1. a single Al adatom on Au(111) under 3% of biaxial compression: transition-state theory on r²SCAN+rVV10 (remark: not checked against measurements; the prefactor is assumed, and may be tenfold off) site-exchange rate per path with a top-layer atom, 25 °C 3.2e+07 s⁻¹, site-exchange rate per path with a top-layer atom, 100 °C 3.3e+08 s⁻¹, site-exchange rate per path with a top-layer atom, 250 °C 4.8e+09 s⁻¹, site-exchange rate per path with a top-layer atom, 400 °C 2.1e+10 s⁻¹
2. cubic Sc<sub>2</sub>O<sub>3</sub> (Ia-3), F<sub>O</sub>–F<sub>O</sub> complex, charge-state-specific ground-state geometry: r²SCAN (remark: not checked against measurements) relaxation volume in charge state 0 5.1 Å^3, lowest (most negative or least positive) strain derivative of the formation energy among defect orientations, (001) biaxial tension, q = 0 -90 meV/%, (dE_f/dε_∥)_max over orientations, (001) biaxial strain, tension positive, q = 0 -20 meV/%, strain sensitivity of the defect formation energy under [110] uniaxial tensile stress, signed minimum over orientations (q = 0) -55 meV/%, strain derivative of the defect formation energy for uniaxial stress along [110] (tensile strain positive), charge state 0, maximum over defect orientations -8 meV/%
3. α-cristobalite SiO2(101) with 4.9 single silanols per nm², band of the Hf-O stretch of OH bonded to Hf (mixed with the bend of OH bonded to Hf; the 3rd highest in wavenumber of 3 such; 2 modes per cell) at the reacting site before the step Hf-O-H* + InMe3 → Hf-O-InMe2* + CH4 (earlier: HfCl4 binds at O-H and loses Cl as HCl, then H2O replaces the grafted group's Cl with OH, releasing HCl (three times)), 1.6 nm² cell: GGA-PBEsol mean length of the bonds involved in the stretch 2.028 Å
4. bare Rh(111), band of the bend of SiH bonded to three Rh (2 modes per cell) at the reacting site before the step SiH3* → SiH2* + H* (earlier: SiH4 dissociates at its bond to H), 1.0 nm² cell: rev-vdW-DF2 (remark: not checked against measurements; two H had left the Si atom beforehand, which the equation doesn't show) I<sub>IR</sub> per cell (E ⊥ surface) 0.0 km/mol
5. normal Si-O bond at the orthorhombic HfO<sub>2</sub>(100)/amorphous SiO<sub>2</sub> interface, 0.6 Å into the amorphous SiO2 from interface 1, total charge 0, reaction: among the atoms of Si-O + H2O, a step that breaks Hf-O, Hf-O and O-H and forms Hf-O and O-H: r²SCAN + harmonic transition-state theory (remark: one path at one site in one model; a more direct path may be much lower; only H's modes are counted, with one too many at the saddle; no tunnelling; not checked against measurements) forward kinetic isotope effect, k<sub>H</sub>/k<sub>D</sub>, at 125 °C 2.1, forward kinetic isotope effect, k<sub>H</sub>/k<sub>D</sub>, at 400 °C 1.5, factor by which the reverse reaction is faster with hydrogen than with deuterium at 125 °C 1.6, factor by which the reverse reaction is faster with hydrogen than with deuterium at 400 °C 1.3
6. CH<sub>4</sub> surface species on a Ni<sub>2</sub>Al<sub>3</sub>(10-11) slab with aluminum termination: rev-vdW-DF2 (remark: this method missed its lab check on binding energies) harmonic ΔG<sub>ads</sub> at 200 °C, 10 Pa 0.65 eV, harmonic ΔG<sub>ads</sub> at 300 °C, 10 Pa 0.79 eV, harmonic ΔG<sub>ads</sub> at 400 °C, 10 Pa 0.94 eV
7. reaction TaBr<sub>5</sub>* → TaBr<sub>4</sub>* + Br* on Al-terminated Al<sub>3</sub>Ta(110) precovered with 7.2 CH<sub>3</sub> per nm², slab cell with a surface area of 1.4 nm²: optB88-vdW//rev-vdW-DF2 (remark: the same calculation in rev-vdW-DF2 missed its lab check on clean surfaces' barriers; the layer has a lower arrangement that the search missed; the layer rearranges into a lower form than its reference; no saddle was found on the path; it binds differently on the clean surface) change in peak energy of the proposed reaction pathway from the clean surface, both referenced to the gas phase 2.36 eV
8. gas-phase dissociation RhCp(vtms)(CO)⁻ → RhCp(CO)⁻ + SiMe3(vinyl), vtms: vinyltrimethylsilane: ωB97M-V//ωB97X-D3(BJ) (remark: not checked against measurements) energy of dissociation at 0 K 0.86 eV
9. WO(C<sub>2</sub>H<sub>5</sub>)F<sub>3</sub>···Al(C<sub>2</sub>H<sub>5</sub>)<sub>2</sub>F product complex formed by gas-phase ligand exchange between WOF<sub>4</sub> and Al(C<sub>2</sub>H<sub>5</sub>)<sub>3</sub>, spin singlet: r²SCAN-D4//ωB97X-D3(BJ) (remark: not checked against measurements) enthalpy relative to the separated reactants at 298 K -175.4 kJ/mol
10. Si vacancy near the interface of nitridated SiO<sub>2</sub> with the polar faces of 4H-SiC, 0.6 Å into the 4H-SiC from interface 1, the Si face, (0001), of 4H-SiC against nitrided SiO2, at a site bonded to 3 C + 1 N: HISS (remark: one site in one model; shallow levels aren't counted; the defect moves or rebonds away from this site; a broken-symmetry spin state) most stable defect charge state at the valence-band edge of 4H-SiC 2 e, defect charge state with the Fermi level at the conduction band edge of 4H-SiC -3 e
11. dissociation step *SiFN(CH<sub>3</sub>)<sub>2</sub> → *N(CH<sub>3</sub>)<sub>2</sub> + *SiF on the (0001) facet of Ti<sub>5</sub>Si<sub>3</sub> terminated by both Si and Ti: optB88-vdW//rev-vdW-DF2 (remark: not checked against measurements; the program warned about an electronic state) reaction energy for separately adsorbed reactants and products 0.33 eV
12. monoclinic ZrO<sub>2</sub>, Pd<sub>Zr</sub> defect, net spin moment: 1 μB for charge +1, 0 μB for charge 0: HSE06 (remark: the same atoms are lower as another defect) ΔQ (+1/0) 2.58 amu^½ Å, maximum atomic displacement between charge states +1 and 0 0.17 Å
13. Si vacancy defect near the (001) Si/HfSiO<sub>4</sub> interface, 0.4 Å into the Si from interface 1, the upper (001) face of Si against HfSiO4, at a site bonded to 2 O + 2 Si: HSE06 (remark: one site in one model) net spin magnetic moment in charge state -2 0.00 μ_B, shortest distance between neighboring atoms across the vacancy, O-Si, charge state -2 1.72 Å
14. polar Pca2₁ phase of Hf<sub>0.5</sub>Zr<sub>0.5</sub>O<sub>2</sub> with 12.5 cat.% Sc and 6.25 cat.% W, stress-free, single Hf<sub>13</sub>Zr<sub>13</sub>Sc<sub>4</sub>W<sub>2</sub>O<sub>64</sub> special quasirandom structure, collective polarization reversal through the nonpolar tetragonal intermediate: r²SCAN+rVV10 (remark: not checked against measurements; the tetragonal structure is distorted) barrier height for polarization switching 42.5 meV per formula unit, end-point energy difference of the switching path (final minus initial) at fixed dopant arrangement 2.2 meV per formula unit, ½ΔP on switching, c-axis component 51.0 μC cm⁻²
15. 16-formula-unit rock-salt MgO supercell with 1 Zr_Mg and 2 Li_Mg, zero-stress geometry with Cm symmetry, lowest-energy atomic arrangement found, axes chosen so that a<sub>pc</sub> ≤ b<sub>pc</sub> ≤ c<sub>pc</sub>: r²SCAN+rVV10 (remark: this method missed its lab check) soft phonon frequency for polarization along a 327 1/cm, soft-mode frequency ω<sub>s</sub> in the b direction 323 1/cm, polar soft-mode frequency ω<sub>SM</sub> along c 327 1/cm, Δε<sub>soft</sub>/ε<sub>ion</sub> along a 0.09, fraction of the b-axis ionic permittivity due to the soft mode 0.14, soft-mode fraction of the ionic dielectric constant along c 0.12
16. gaseous HfCp2H, name: bis(cyclopentadienyl)hydridohafnium: binary-encounter-Bethe (BEB) theory on G0W0 levels//ωB97X-D3(BJ) (remark: not checked against measurements) σ<sub>max</sub> (total electron-impact ionization) 30.4 Å², electron kinetic energy at the ionisation cross-section peak (E<sub>peak</sub>) 68 eV
17. Ru(0001) covered by a quarter monolayer of hcp-hollow O in a (2×2) structure, band of the torsion of CH3 bonded to N (4 modes per cell) at the reacting site after the step Ti(NMe2)4 → Ti(NMe2)3* + NMe2*, 1.0 nm² per periodic cell: rev-vdW-DF2 (remark: such values missed their lab check in r2SCAN+rVV10; the product may have lower forms) harmonic vibrational frequency (intensity-weighted average) 343 1/cm
18. bixbyite In2O3 (Ia-3), Ge on In's site next to Mg on In's site, charge +1, spin 1/2, on the In site with 6 O at a mean 2.18 Å and the In site with 6 O at a mean 2.19 Å, about C1 symmetry, nucleus: In with 6 O at 2.14 to 2.27 Å, 4.59 Å from the atom with the most spin: HSE06 (remark: a lower, rearranged state exists) indium-115 quadrupole coupling constant eQV_zz/h 109 MHz, quadrupolar asymmetry parameter η<sub>Q</sub> 0.68, Voronoi spin population of the atom 0.001 electrons, s contribution to the site's PAW-sphere spin magnetisation -0.002 electrons, integrated p spin density inside the atomic PAW sphere 0.001 electrons, atomic d spin population ρ<sub>d</sub> (PAW sphere) 0.003 electrons
19. MoP (P-6m2), self-supporting film (orientation (11-20), thickness 0.65 nm), slab of 4 atomic layers, ordered H adlayer (5.6 atoms/nm²) on the top surface: RPBE on rescaled r²SCAN geometries (remark: this method missed its lab check on elements' work functions) electron work function W, mean of the top and bottom sides 4.60 eV
20. a-In–Ga–Zn–O with cation ratio In:Ga:Zn = 2:1:2, Zn atom (bonded to 4 O; 3.57 Å from the defect) at an O vacancy (charge 0; the missing O was bonded to 1 Ga and 3 Zn; nearest metals Zn at 1.2 Å, Ga at 1.9 Å, Zn at 2.3 Å, Zn at 2.6 Å and Zn at 3.6 Å): HSE06 on r²SCAN geometries (remark: such values missed their lab check; a learned potential made the glass; the sign means little, as η is near 1) nuclear quadrupole coupling constant C_Q of ⁶⁷Zn -23.6 MHz
21. Pca2_1 Hf<sub>0.5</sub>Zr<sub>0.5</sub>O<sub>2</sub> (011) slab in vacuum (16 cation layers), clean slab, c as the polar axis, Hf layers alternating with Zr layers: r²SCAN+rVV10 (remark: this method missed its lab check; it may have no barrier to the lower form; only metastable) bulk-referenced out-of-plane strain between cation planes 1 and 2 (labeled from the face with positive bound polarization charge) -25.0 %, bulk-referenced out-of-plane strain between cation planes 2 and 3 (labeled from the face with positive bound polarization charge) 15.4 %, bulk-referenced out-of-plane strain between cation planes 3 and 4 (labeled from the face with positive bound polarization charge) -4.5 %, bulk-referenced out-of-plane strain between cation planes 4 and 5 (labeled from the face with positive bound polarization charge) 3.4 %, bulk-referenced out-of-plane strain between cation planes 5 and 6 (labeled from the face with positive bound polarization charge) -0.7 %, bulk-referenced out-of-plane strain between cation planes 6 and 7 (labeled from the face with positive bound polarization charge) 0.9 %
22. O vacancy with added F near the amorphous La<sub>2</sub>O<sub>3</sub>/amorphous SiO<sub>2</sub> interface, depth in a-La<sub>2</sub>O<sub>3</sub> = 3.1 Å, relative to interface 1: TASK (remark: one site in one model; the glass itself may hold the carrier; the same calculation in HSE06 missed its lab check) defect level (+1/0) above E<sub>V</sub> of a-La<sub>2</sub>O<sub>3</sub> 3.86 eV, defect level (0/-1) above E<sub>V</sub> of a-La<sub>2</sub>O<sub>3</sub> 4.14 eV
23. gas-phase dissociative ionization e⁻ + GeMe3(dmp) → GeMe3 + dmp⁺ (rearranged) + 2 e⁻, dmp: 3-dimethylaminopropyl: r²SCAN-D4//ωB97X-D3(BJ) (remark: not checked against measurements) thermochemical reaction threshold ΔE(0 K) 8.16 eV
24. a parallel bilayer of CdI2-type ZnBr2 on SnSe2 in AbC AbC stacking, sites lettered from the bottom, anions in capitals, strained to a common lattice: rev-vdW-DF2 in Quantum ESPRESSO on VASP's geometries (remark: not checked against measurements) electrostatic potential step Δφ across the slab (vacuum above minus below) 114.2 mV